DFT results

According to transition-state theory with Eckart tunneling on ωB97M-V//ωB97X-D3(BJ) (ωB97X-V for some structures), the gas-phase reaction MoO2Br2 + Si(OH)3(Si(OH)3) → MoO2(Si(OH)3)Br + SiBr(OH)3 (second reactant: a molecular model of an oxygen vacancy, which is an Si-Si bond; surface modeled: silica) (remark: not checked against measurements; another of the model's groups binds in the highest saddle, which may lie too low; a far lower saddle may exist; another path may be far faster) has a log10 of the rate constant in cm³ molecule⁻¹ s⁻¹ (100 °C, high-pressure limit) of -29.1, a log10 of the rate constant in cm³ molecule⁻¹ s⁻¹ (200 °C, high-pressure limit) of -26.7, a log10 of the rate constant in cm³ molecule⁻¹ s⁻¹ (300 °C, high-pressure limit) of -25.0 and a log10 of the rate constant in cm³ molecule⁻¹ s⁻¹ (400 °C, high-pressure limit) of -23.8. According to r²SCAN, an extra Fe atom in amorphous Al2O3 (charge -1, mean over cells' lowest sites) (remark: this method missed its lab check; a learned potential made the glass) has a distance from Fe to its nearest atom of 1.99 Å. At the r²SCAN level, a Zn atom (bonded to 4 O; 3.41 Å from the defect) at interstitial H (charge -1; as H on metal; nearest metals Zn at 1.6 Å, Zn at 1.8 Å, Zn at 2.7 Å, Zn at 3.0 Å and Ga at 3.1 Å) in a-InGaZnO (In:Ga:Zn = 1:1:4) (remark: such values missed their lab check; a learned potential made the glass; usually not the lowest form at this charge) shows a quadrupole coupling C_Q of ⁶⁷Zn of -22.1 MHz and a field-gradient asymmetry η of 0.80. According to PBEsol ΔSCF on HSE06 geometries, an Al atom (bonded to 5 O at 1.82 to 2.02 Å; 2.9 Å from the defect's centre; 2.3 Å into the amorphous Al2O3 from the interface) at interstitial O (charge 0; 4.1 Å into the amorphous Al2O3 from the interface) in a stack of orthorhombic Hf₀.₅Zr₀.₅O₂(100) film on an amorphous Al₂O₃ substrate (remark: atoms' shifts narrowly missed their lab check; one small model of the interface; the alloy is an ordered stand-in; a lower structure may be missing; the frozen core made Al's shifts 12% off in test molecules) has a core-level Al 2p binding-energy shift (relative to the same atom without the defect) of -0.05 eV, an initial-state part of the Al 2p shift (relative to the same atom without the defect) of -0.04 eV and a final-state (screening) part of the Al 2p shift (relative to the same atom without the defect) of -0.01 eV. At the HSE06 on r²SCAN geometries level, a Zn atom (with a share of the trapped electrons; neighbours O at 1.92, 2.02 and 2.26 Å; nearest metal Ga at 2.38 Å; 4.93 Å from the defect) at an O vacancy holding one H (charge -1; as H on metal; the missing O was bonded to 1 Ga and 2 Zn; nearest metals Zn at 1.3 Å, Zn at 2.0 Å, Ga at 2.7 Å, Ga at 3.2 Å and Ga at 3.4 Å) in amorphous Ga-Zn oxide (Ga:Zn = 1:2) (remark: such values missed their lab check; a learned potential made the glass; metals trap two of the electrons, and in HSE06 such forms are almost never as stable as charge +1) shows a quadrupole coupling C_Q of ⁶⁷Zn of 33.9 MHz and a field-gradient asymmetry η of 0.89. According to ωB97X-D3(BJ), the reactant complex (RC) for the ligand-exchange reaction ReCl₅ + Al(CH₃)₃ → Re(CH₃)Cl₄ + Al(CH₃)₂Cl in the gas phase (2S+1 = 3) has a Re-Cl distance (bond that the reaction breaks) of 2.35 Å, a Re-Cl Mayer bond order (bond that the reaction breaks) of 0.82, a Al-C distance (bond that the reaction breaks) of 1.97 Å, a Al-C Mayer bond order (bond that the reaction breaks) of 1.03, a Re-C distance (bond that the reaction forms) of 3.99 Å and a Re-C Mayer bond order (bond that the reaction forms) of 0.00. At the rev-vdW-DF2 level, the reaction Ni(CH2CHCH)(Cp)* → Ni(Cp)* + CH2CHCH* on Ni/Si-terminated NiSi(010) (axes b < a < c) (remark: this method missed its lab check; an adsorbate's ring lies on the surface, and has nearly left its metal) shows an activation barrier from the adsorbed reactant of 0.61 eV. At the HSE06 on r²SCAN geometries level, the nearest metal to an H on metal at an O vacancy holding one H (charge +1) in a-InGaZnO (In:Ga:Zn = 1:4:1) (remark: such values missed their lab check; a learned potential made the glass) shows a size of the quadrupole coupling C_Q of ⁷¹Ga (mean over 21 sites where that is Ga) of 22.0 MHz, a size of the quadrupole coupling C_Q of ⁷¹Ga (lowest of 21 sites where that is Ga) of 11.7 MHz, a size of the quadrupole coupling C_Q of ⁷¹Ga (highest of 21 sites where that is Ga) of 29.5 MHz, a scatter (1σ) of the size of the quadrupole coupling C_Q of ⁷¹Ga (over 21 sites where that is Ga) of 5.2 MHz, a size of the quadrupole coupling C_Q of ⁷¹Ga (mean over the 14 sites where it's bonded to 3 O and 1 H) of 23.4 MHz and a size of the quadrupole coupling C_Q of ⁷¹Ga (mean over the 7 sites where it's bonded to 4 O and 1 H) of 19.2 MHz. At the r²SCAN level, migration of the helium interstitial in titanium monosilicide (TiSi) in No. 62 (rate-limiting transition state for 3D diffusion, He with 1 Ti and 1 Si neighbors) (remark: rough, from a coarse k-mesh) shows a relaxation volume of 10.6 Å³. According to RPBE on r²SCAN geometries, vacancy-mediated zirconium diffusion in hafnium carbide (HfC) in No. 225 (Hf-substitutional, in a pair with V_Hf, rich limits at Δμi = 0 or zero vacancy formation energy, whichever is reached first, without other compounds) (remark: the same calculation in r2SCAN missed its lab check; a lower path may be missing; diffusion in real samples may be far faster) has an activation energy of diffusion with equilibrium vacancies (Hf-rich) of 12.03 eV and an activation energy of diffusion with equilibrium vacancies (C-rich) of 10.91 eV. At the PBEsol on r²SCAN geometries level, Ga_i in amorphous Ru₄₆W₂₈N₂₆ (geometry-optimized from the largest cavities, site average) (remark: not checked against measurements; a learned potential made the glass; the glass settled further at some sites; an estimate, as the glass settled further at some sites) shows a solution energy (against bulk Ga) of -0.26 eV. According to r²SCAN+rVV10, a single Bi adatom on bare TiC(100) has a distance to the nearest C atom (at the easiest hop's saddle) of 2.27 Å, a height above the clean surface's outermost atom (at the easiest hop's saddle) of 2.14 Å, a Bader charge (at the easiest hop's saddle) of 0.10 e and a magnitude of its Hirshfeld spin moment (at the easiest hop's saddle) of 0.00 μB. According to B3LYP-D4/C-PCM, the intermediate in the aqueous oxidation of the Si-H bond of Si(SiH3)F2-H (a cluster model of silicon) by H2O2 with NH3 (3 further explicit waters, etchant at 1 mol/L, its parts already together, multistep oxidation; at this point: adduct) has a Si-H distance (bond to the leaving group) of 1.482 Å, a Si-O distance (new bond) of 1.799 Å and an angle between the new bond and the bond to the leaving group of 92 degrees. According to ωB97M-V/SMD//B3LYP-D4, aqueous-phase oxidative attack of Br₂ on the Ge–Ge bond of a Ge(GeH₃)(OH)₂-GeH₃ cluster representing germanium (one-step oxidation pathway at c_etchant = 1 M, model with 3 additional explicit H₂O) (remark: this method missed its lab check) has a Gibbs energy of the reactant complex relative to the separated reactants (25 °C) of 27.9 kJ/mol, a Gibbs energy of the transition state relative to the separated reactants (2 Ge-Br bonds form, Ge-Ge breaks and Br-Br breaks, 25 °C) of 84.1 kJ/mol and a Gibbs energy of the product complex relative to the separated reactants (25 °C) of -228.5 kJ/mol. According to rev-vdW-DF2, the band of the antisymmetric C-H stretch of CH2 bonded to C and N (2 modes per cell) at the reacting site before the step O-H* + O-SiH2(NEt2)* → (O)2SiH2* + HNEt2 (earlier: SiH2(NEt2)2 binds at O-H and loses NEt2 as HNEt2) on amorphous InGaZnO₄ with 6.9 OH/nm² (cell area 1.2 nm²) (remark: such values missed their lab check in r2SCAN+rVV10; one small patch, and a learned potential made the glass) has a harmonic wavenumber (intensity-weighted mean) of 2954 cm-1. At the DD-PBE0 on r²SCAN geometries level, tungsten interstitial in methylated silica glass (SiCOH) with two methyls per three silicon atoms (charge state 0, averaged over the lowest-energy site in each cell) (remark: not checked against measurements; the glass is a bond-switching model; this method may prefer other sites) shows a solution energy (against a free W atom) of -1.80 eV. At the r²SCAN on r²SCAN+rVV10 geometries level, a C atom (in C9H24N3O3Zr; bonded to 3 H and N; one of 3 alike) of the adsorbed product of the step O-Zr(NEtMe)3* + O3 → O-Zr(NEtMe)2(NMeCHMe-OOOH)* (earlier: Zr(NEtMe)4 binds at O-H and loses NEtMe as HNEtMe) on α-cristobalite SiO₂(101) with 4.9 Q³ silanols/nm² (adsorbate coverage of 0.61 per nm²) (remark: the product may have lower forms) shows a Bader charge of C (ground state) of 0.39 e, a Bader charge of C (with the core hole, counting its charge) of -0.75 e, an adsorbate's gain of Bader electrons with the core hole (which overstates the charge transfer) of 0.09 and a range of the initial-state C 1s shifts over the like atoms (highest less lowest) of 0.34 eV. According to r²SCAN with a full core hole, an O atom (neighbours In at 2.05 Å (which has 4 O), Zn at 2.08 Å (5 O), In at 2.20 Å (6 O), In at 2.26 Å (6 O); 1.77 Å from the defect) at an O vacancy (charge +2; the missing O was bonded to 4 In; nearest metals In at 2.0 Å, In at 2.2 Å, In at 2.3 Å, In at 2.3 Å and Ga at 3.4 Å) in a-InGaZnO (In:Ga:Zn = 10:1:1) (smeared by 1 eV, energy axis anchored to the peak position measured for ZnO) (remark: not checked against measurements; a learned potential made the glass) has a peak cross-section of the O K-edge absorption (1st of 4 peaks) of 0.91 Mb, a peak cross-section of the O K-edge absorption (2nd of 4 peaks) of 0.88 Mb, a peak cross-section of the O K-edge absorption (3rd of 4 peaks) of 0.30 Mb and a peak cross-section of the O K-edge absorption (4th of 4 peaks) of 0.37 Mb. At the PBEsol level, the band of the scissor of CH2 bonded to C and three Ru (one mode per cell) at the reacting site before the step ZnEt* → Zn* + Et* (earlier: ZnEt2 dissociates at its bond to Et) on Ru(0001) with no preadsorbed species (cell area 1.0 nm²) (remark: not checked against measurements) shows an infrared intensity (per cell, field normal to the surface) of 0.1 km/mol. According to RPBE on rescaled r²SCAN geometries, C at a vacancy trap on the P sublattice of molybdenum phosphide (MoP) in No. 187 (remark: not checked against measurements) has a log10 of the vacancies per host atom needed to trap half of the C (100 °C) of -59.3, a log10 of the vacancies per host atom needed to trap half of the C (400 °C) of -33.1 and a log10 of the vacancies per host atom needed to trap half of the C (800 °C) of -20.9. According to r²SCAN+rVV10, a Si atom (in SiH3; bonded to 3 H, and to O of the surface) of the adsorbed product of the step O-H* + SiH3(NiPr2) → O-SiH3* + HNiPr2 on dimer-reconstructed Si₀.₅Ge₀.₅(100) bearing OH on Si and H on Ge in all dimers, in an alternating left-right pattern along the row (adsorbate coverage of 0.82 per nm²) (remark: one random arrangement of the alloy; the product may have lower forms) has a shortest bond length Si-H of 1.48 Å, a longest bond length Si-H of 1.49 Å, a bond length Si-O (to the surface) of 1.64 Å and a height above the adsorbate-free surface's top heavy atom of 0.9 Å. At the rev-vdW-DF2 level, the reaction Hf(NH3)CpCl3* → Hf(HCl)(NH2)CpCl2* on Hf/N-terminated HfN(100) (remark: the barrier may be far too high, as the path may not begin at the reactant's lowest pose; a reactant or product has no intact minimum; further bonds break past the saddle) shows a N-H distance in the transition state (breaking bond) of 1.11 Å, a Cl-H distance in the transition state (forming bond) of 1.85 Å, a magnitude of the transition state's imaginary frequency (rigid slab) of 54 cm-1, a net Bader charge on the adsorbate in the transition state of -0.77 e and a zero-point correction to the forward barrier of 0.04 eV. At the rev-vdW-DF2//r²SCAN+rVV10 level, the reaction TiCl4 → TiCl3* + Cl* (dissociative adsorption) on bare InAs(110) (1.57 nm² cell) (remark: not checked against measurements) shows an adsorption energy before reaction (negative if bound) of -0.80 eV and a reaction energy (from the separated reactants to the product) of -0.84 eV. At the ωB97X-D3(BJ) level, the exit-channel complex of the gas-phase SnH₂(CH₃)₂ + AlH₃ → SnH₃(CH₃) + AlH₂(CH₃) ligand exchange (S = 0) shows a Sn-C distance (bond that the reaction breaks) of 4.04 Å, a Sn-C Mayer bond order (bond that the reaction breaks) of 0.00, a Al-H distance (bond that the reaction breaks) of 1.90 Å, a Al-H Mayer bond order (bond that the reaction breaks) of 0.26, a Sn-H distance (bond that the reaction forms) of 1.76 Å and a Sn-H Mayer bond order (bond that the reaction forms) of 0.68. According to PBEsol, lattice diffusion of Mo in Cu (remark: the same calculation in r2SCAN missed its lab check) has an energy of the substitutional Mo above the most stable state of Mo there of 0.00 eV and an energy of the pair of substitutional Mo and a vacancy on Cu sites above the most stable state of Mo there of 1.21 eV. At the PBEsol ΔSCF on r²SCAN geometries level, a Si atom (bonded to 3 O at 1.65 to 1.70 Å and 2 W at 2.61 to 3.08 Å; 1.1 Å from the defect's centre; 2.4 Å into the amorphous SiO2 from the electrode's outer plane) at an O vacancy (1.7 Å into the amorphous SiO2 from the electrode's outer plane) in a stack of amorphous SiO₂ capacitor with W(110) electrodes and 1.8 excess O atoms per nm² (remark: atoms' shifts narrowly missed their lab check; one small model of the interface; the stack has a lower, rebuilt form; the shift's zero is unsure by a few tenths of an eV; the frozen core made Si's shifts 12% too large in test molecules) shows a core-level Si 2p binding-energy shift (relative to the mean line 3 to 5.5 Å from the metal in the amorphous SiO2 without the defect) of -1.33 eV, an initial-state part of the Si 2p shift (relative to the mean line 3 to 5.5 Å from the metal in the amorphous SiO2 without the defect) of -0.35 eV and a final-state (screening) part of the Si 2p shift (relative to the mean line 3 to 5.5 Å from the metal in the amorphous SiO2 without the defect) of -0.98 eV. At the r²SCAN+rVV10 level, the band of the twist of NH2 bonded to two Hf (mixed with the wag of NH2 bonded to two Hf; 2 modes per cell) at the reacting site before the step N-H* + MoO2Cl2 → N-MoO2Cl* + HCl on aminated monoclinic HfO2(001), with 3.8 bridging NH2 and 3.8 bridging OH per nm² (1.1 nm² cell) (remark: such values missed their lab check in r2SCAN+rVV10) shows a harmonic wavenumber (intensity-weighted mean) of 690 cm-1. At the r²SCAN ΔSCF on r²SCAN+rVV10 geometries level, a Sn atom (bonded to 2 Cl, and to Si of the surface) of intact adsorbed SnCl4 on clean CoSi₂(111) with the surface stacking sequence Si/Co/Si (adsorbate coverage of 0.91 per nm²) (remark: not checked against measurements; partly dissociated, with a bond stretched by over 18%; at best metastable, as a reacted form is lower) shows a core-level Sn 3d5/2 binding-energy shift (relative to Sn bonded to 4 Cl in gaseous SnCl4, after adding the adsorbate-free surface's work function) of -3.43 eV, an initial-state part of the Sn 3d5/2 shift (relative to Sn bonded to 4 Cl in gaseous SnCl4, after adding the adsorbate-free surface's work function) of -0.61 eV and a final-state (screening) part of the Sn 3d5/2 shift (relative to Sn bonded to 4 Cl in gaseous SnCl4, after adding the adsorbate-free surface's work function) of -2.82 eV. According to ωB97M-V/C-PCM//B3LYP-D4, the reaction Ge(GeH₃)(OH)₂-GeH₃ + HF₂⁻ (Ge-Ge cleavage, aqueous, Ge cluster model) (6 extra explicit H2O, [etchant] = 1 M, associative pathway) (remark: this method missed its lab check; ωB97M-V's barriers for Ge and SiGe are far above those from measured etch rates) has a Gibbs energy barrier at 25 °C (largest rise from the reactants or any minimum reached first) of 121.1 kJ/mol and a log10 of the Eyring rate per bond in s⁻¹ (25 °C, 1 mol/L of etchant) of -8.4. At the PBEsol level, diffusion of the interstitial H along the Σ3 (111)[1-10] symmetric tilt grain boundary in rock-salt TiN (remark: not checked against measurements) shows a migration barrier (along [1-10]) of 1.38 eV, a migration barrier (along [11-2]) of 1.38 eV, a migration barrier in the easiest direction minus the bulk's of 1.06 eV and a migration barrier in the easiest direction minus the bulk's, plus the segregation energy of -0.21 eV. At the PBEsol on HSE06 geometries level, scandium on the gallium site paired with manganese on the gallium site in hexagonal gallium nitride (charge 0, spin 2, about Cs symmetry, nucleus: Ga with 4 N at 1.94 to 1.95 Å, 3.28 Å from the atom with the most spin, mean of 2 alike) shows a quadrupole coupling eQVzz/h of ⁶⁹Ga of 4.83 MHz and a net spin on the atom (in its Voronoi cell) of 0.010 electrons. According to r²SCAN, zinc on the titanium site in anatase titanium dioxide in No. 141 (charge 0, atom: O with 1 O at 1.52 Å and 2 Ti at 1.95 to 1.99 Å, 2.6 Å from the defect) (remark: metastable, as the same atoms form a lower defect) has a Bader charge of O (ground state) of -0.64 e and a change in the Bader charge of O (from the perfect crystal) of 0.53 e.